First-principles data

Q: What does r2SCAN meta-GGA give for SrMgCu2Zn (space group Imm2)?
A: The density of states at the Fermi level is 0.49 per eV per atom.

Q: What does r2SCAN meta-GGA give for LiPd (space group P$\bar{6}$m2)?
A: The density of states at the Fermi level is 0.27 per eV per atom.

Q: What does r2SCAN+rVV10 give for AsSbSn (space group Imm2)?
A: The density of states at the Fermi level is 0.29 per eV per atom.

Task: estimate the r2SCAN meta-GGA result for BaAgCd2 (space group Cmcm).
Answer: density of states at the Fermi level 0.43 per eV per atom